Simulation summary

When BaRuSi [P4/nmm, #129] is calculated with DFT-PBE, the average volume per atom is 29.3 Å^3/atom.